compound; space group; case; functional; volume [Å³/atom]
As₄Se₅; P2₁/m, monoclinic; -; MACE-MPA-0+D3(BJ) (machine-learned potential); 28.0
Zn₂Pb₂Se₃Te; Pm, monoclinic; -; PET-OMAD-S (machine-learned potential); 28.0
Sn₂In₂Ag; Fmm2, orthorhombic; -; HSE; 24.8
ordered ZnSe₀.₂Te₀.₈; I-4, tetragonal; -; Stillinger-Weber (force field); 27.2
Cu₆Mg₂B; Fm-3m, cubic; -; BEEF-vdW; 13.2
D022 NbAl3; I4/mmm; -0.5% uniaxial strain along [100]; GGA-PBEsol; 15.6
Al₃GaAs₃Sb; R3m, rhombohedral; -; HSE; 24.4
Ti3Zn2Al; P4/mmm; -; SevenNet-0 (machine-learned potential); 15.5